## hafnon (HfSiO$_4$), vacancy-silicon pair ($\mathrm{Vac_{O}}$–$\mathrm{Si_{Hf}}$), defect charge of -2
r2SCAN results
remark: such values missed their lab check, which had only other elements; the frozen core may make Hf's shifts 10 to 20% too large
initial-state shift in Hf 4f core-electron binding energy (ΔCEBE) from its perfect-crystal value, for a single atom 2.9 Å from the defect center: -0.90 eV
initial-state shift in Hf 4f core-electron binding energy (ΔCEBE) from its perfect-crystal value, for a single atom 3.7 Å from the defect center: -0.97 eV

## m-HfO$_2$, niobium-aluminum pair ($\mathrm{Nb_{Hf}}$–$\mathrm{Al_{Hf}}$), defect charge of 0
r2SCAN results
remark: such values missed their lab check, which had only other elements
initial-state shift in Hf 4f core-electron binding energy (ΔCEBE) from its perfect-crystal value, for a single atom 3.1 Å from the defect center: 0.25 eV
initial-state shift in Hf 4f core-electron binding energy (ΔCEBE) from its perfect-crystal value, for a single atom 4.3 Å from the defect center: -0.13 eV